First-principles data

| crystal | symmetry | system | method | remark | energy of substitution [eV] |
|---|---|---|---|---|---|
| CaC2-type lanthanum dicarbide | - | B<sub>C</sub>, on 1 of 16 sublattice sites | PBEsol | - | 0.8 |
| rhombohedral BiAlO<sub>3</sub> | R3c | Sn<sub>Bi</sub>, on 1 of 8 sublattice sites | PBEsol | - | 0.7 |
| β-silicon nitride | - | O<sub>N</sub> (site 1 of 2), on 1 of 24 sublattice sites | MACE-MPA-0 (machine-learned potential) | - | -2.1 |
| CuPt-type In<sub>0.5</sub>Al<sub>0.5</sub>P | - | S<sub>P</sub> (next to 3 Al and 1 In), on 1 of 14 sublattice sites | PBEsol | - | 0.3 |
| trigonal SnSi<sub>11</sub> | P3m1 | Sb<sub>Si</sub> (site 7 of 11), on 1 of 44 sublattice sites | PW91 | doubtful: it includes the strain energy of another functional's geometry | 0.9 |
| orthorhombic ordered GeS<sub>0.5</sub>Se<sub>0.5</sub> | Pmn2<sub>1</sub> | Ga<sub>Ge</sub> (next to 3 S), on 1 of 16 sublattice sites | MACE-MPA-0 (machine-learned potential) | doubtful: it includes the strain energy of another functional's geometry | 0.0 |
| C54 TiSi2 | Fddd | Hf substituting for Ti, 1 in 12 | PBEsol | - | 0.4 |
| orthorhombic ZrGeTe<sub>4</sub> | Cmc2<sub>1</sub> | Bi<sub>Te</sub> (site 1 of 4), on 1 of 24 sublattice sites | LDA | doubtful: it includes the strain energy of another functional's geometry | 0.7 |
| 3C-silicon carbide | F-43m | Al<sub>Si</sub>, on 1 of 27 sublattice sites | LDA | - | 1.8 |
| TiNbAlC | P-6m2 | Sn substituting for Al (next to 6 Al and 6 Nb), 1 in 8 | r²SCAN+rVV10 | doubtful: it includes the strain energy of another functional's geometry | 0.3 |
| orthorhombic Ge<sub>2</sub>Si<sub>5</sub> | Imm2 | As<sub>Ge</sub> (site 4 of 4), on 1 of 8 sublattice sites | MS2 | doubtful: it includes the strain energy of another functional's geometry | 0.6 |
| rhombohedral HfTiBN | R3m | Bi<sub>Hf</sub>, on 1 of 7 sublattice sites | PBE | - | 6.7 |
| CdZnSe2 | P63mc | Br substituting for Se (next to 1 Cd and 3 Zn), under -1.5% of biaxial strain in the (0001) plane (on the ordered crystal's own axes), 1 in 16 | PET-OMat-S (machine-learned potential) | - | 0.5 |
| tetragonal hafnium silicon selenide (HfSiSe) | P4/nmm | Br<sub>Se</sub>, -1% (001) epitaxial strain, dopant fraction 1/16 | PW91 | doubtful: it includes the strain energy of another functional's geometry | 0.9 |
| Sb2Se3 | Pnma | Cl substituting for Se (3-fold site), 1 in 24 | PBE+D3(BJ) | - | -0.3 |
| tetragonal ordered Hf<sub>0.5</sub>Zr<sub>0.5</sub>GeO<sub>4</sub> | I-4 | N<sub>O</sub> (site 1 of 2), on 1 of 16 sublattice sites | SevenNet-0 (machine-learned potential) | - | 5.0 |
| Au | I4/mmm | Zn substituting for Au, under +1.6% of biaxial strain in the (001) plane, 1 in 27 | PET-OMat-S (machine-learned potential) | - | -0.7 |
| orthorhombic Hf<sub>3</sub>Ge<sub>3</sub>N<sub>8</sub> | Imm2 | C<sub>N</sub> (next to 2 Ge and 2 Hf), on 1 of 16 sublattice sites | PBEsol | - | 3.5 |
| Sr2PH | P3m1 | Ba substituting for Sr (6-fold site), 1 in 18 | PBE | doubtful: it includes the strain energy of another functional's geometry | -0.1 |
| orthorhombic CoWP | Pnma | Re<sub>W</sub>, on 1 of 8 sublattice sites | r²SCAN+rVV10 | doubtful: it includes the strain energy of another functional's geometry | 0.2 |
| rhombohedral AgNaBr<sub>2</sub> | R-3m | S<sub>Br</sub>, on 1 of 14 sublattice sites | PW91 | doubtful: it includes the strain energy of another functional's geometry | 2.0 |
| rhombohedral ordered In<sub>0.5</sub>Ga<sub>0.5</sub>P<sub>0.75</sub>As<sub>0.25</sub> | R3m | Cd<sub>In</sub> (next to 4 P), on 1 of 8 sublattice sites | PBE | doubtful: it includes the strain energy of another functional's geometry | 0.7 |
| Pb4SSe3 | P4/mmm | As substituting for S, 1 in 4 | MACE-MPA-0 (machine-learned potential) | - | 1.4 |
| rhombohedral ordered In<sub>0.2</sub>Ga<sub>0.8</sub>As | R3m | Mg<sub>Ga</sub> (site 1 of 4), on 1 of 16 sublattice sites | PBE | doubtful: it includes the strain energy of another functional's geometry | 0.3 |
| monoclinic Si<sub>5</sub>C | C2/m | Mg<sub>Si</sub> (site 1 of 5), on 1 of 20 sublattice sites | r2SCAN | doubtful: it includes the strain energy of another functional's geometry | 1.7 |
| delta-Al<sub>3</sub>Ni<sub>2</sub> | P-3m1 | Ga<sub>Al</sub> (11-fold site), on 1 of 18 sublattice sites | r²SCAN+rVV10 | doubtful: it includes the strain energy of another functional's geometry | 0.3 |
| TaTi3Si4 | Pmmm | W substituting for Ta, 1 in 4 | PET-OMat-S (machine-learned potential) | - | 0.7 |
| trigonal In<sub>2</sub>GaN<sub>3</sub> | P3m1 | Pb<sub>In</sub> (site 4 of 4), on 1 of 12 sublattice sites | PBEsol | doubtful | 1.9 |
| Mo4S3Te5 | Pm | Br substituting for S (site 1 of 3), 1 in 6 | rev-vdW-DF2 | - | 1.4 |
| SiGe | P-3m1 | Ga substituting for Si, 1 in 18 | PBE | - | 0.2 |
| Si2N2O | Cmc21 | Sb substituting for Si, 1 in 12 | PBE | doubtful: it includes the strain energy of another functional's geometry | 6.7 |
| Be2Cu | Fd-3m | Zn substituting for Cu, 1 in 8 | r2SCAN | doubtful: it includes the strain energy of another functional's geometry | 0.2 |